| formula | symmetry | case | method | remark | result |
|---|---|---|---|---|---|
| Rh2PdZn3 | P4/mmm | -0.5% biaxial strain in the (100) plane | r2SCAN+D3(BJ)-ATM | - | cell volume per atom 13.3 Å^3/atom |
| NaLi<sub>2</sub>BiBr<sub>6</sub> | R-3, no. 148 | - | r2SCAN meta-GGA | - | hole effective mass (harmonic mean over directions) 2.190 m_e |
| ordered In<sub>0.6</sub>Al<sub>0.4</sub>P<sub>0.8</sub>Sb<sub>0.2</sub> | R3m, no. 160 | +4.5% biaxial strain in the (0001) plane | HSE06 hybrid DFT | - | theoretical lowest direct bandgap 0.297 eV; E<sub>strain</sub> 41.92 meV/atom; average of the two in-plane principal stresses (tension taken as positive) 5.543 GPa |
| NiAsSe | Pmn2<sub>1</sub>, no. 31 | - | SevenNet-0 (machine-learned potential) | - | formation enthalpy -0.30 eV/atom |
| WPt | P-1, no. 2 | - | EAM (force field) | doubtful | Voigt–Reuss–Hill shear modulus 29.51 GPa; E<sub>Hill</sub> 83.53 GPa; Poisson's ratio (Hill) 0.415; longitudinal sound velocity v<sub>l</sub> (polycrystalline) 3.267 km s⁻¹; transverse sound velocity v<sub>t</sub> of the polycrystalline aggregate 1.244 km s⁻¹; θ<sub>D</sub>^el 165.1 K |
| Ti<sub>2</sub>VSi<sub>2</sub> | P4/mbm, no. 127 | - | AM05 | - | formation enthalpy -0.80 eV/atom |
| LiRuP<sub>2</sub>O<sub>6</sub> | R3, no. 146 | - | DFT (PBEsol) | - | lowest optical phonon frequency at Γ (imaginary shown as negative) 48.28 1/cm |
| ordered Cd<sub>0.25</sub>Hg<sub>0.75</sub>SbAs | R3m, no. 160 | - | DFT (PBEsol) | - | D<sub>calc</sub> 8.307 g/cm³; ⟨d<sub>NN</sub>⟩ 2.809 Å; cell length a 7.752 Å; c 17.30 Å; average distance d<sub>avg</sub> from Hg to the 6 nearest atoms 3.066 Å; average distance d<sub>avg</sub> from Cd to the 6 nearest atoms 3.049 Å |
| AuAlSe2 | R-3m | - | r2SCAN meta-GGA | - | electron effective mass 0.17 m_e |
| MgSn<sub>2</sub> | P-62m, no. 189 | on the lattice of MgIn2 | r2SCAN+SOC | doubtful | density of states within about 0.2 eV of the Fermi energy 0.430 states/eV per atom |
| NaTaN<sub>2</sub> | R-3m, no. 166 | at 2.5 GPa | HSE06@PBE | - | theoretical band-gap energy 2.32 eV |
| Lu2C3N6 | R-3c | - | DFT (PBEsol) | - | total (electronic + ionic) dielectric constant 8.8 |